Calculated properties

Experiment gives LiBO2 (P21/c) a density of 2.223 g/cm³ (298 K). According to r2SCAN+rVV10, lithium metaborate (LiBO₂) in #4 has a density of 2.28 g/cm³, an energy above competing phases of 38 meV/atom and a cohesive energy of 5.97 eV/atom. At the HSE06 level, CdS₂Zn in #122 shows a computed least direct gap of 2.64 eV. At the r2SCANh level, B₆Cu₂S₃ in #98 shows a computed band gap of 2.3 eV. At the HSE06 level, CaAl2C2 in P-3m1 shows a computed band gap of 1.6 eV. At the r2SCAN+U level, Fe₄LiO₈Ru in #12 shows an energy of formation of -1.7 eV/atom. According to r2SCAN+U, Ba₂LaMoO₆ in #12 has a volume of 16 Å³/atom. At the r2SCAN+D4 level, Al₂Br₈Hg₇ in #2 shows a net moment of 0.0 μB/atom. According to r2SCAN+rVV10, FeOCl·H₂O in #4 has a volume of 13 Å³/atom.